Computed values

vdW-DF-C09 gives the (100) face of TaNb3V2C6 in C2/m (thickness t = 9.2 Å) a workfunction of 4.14 eV.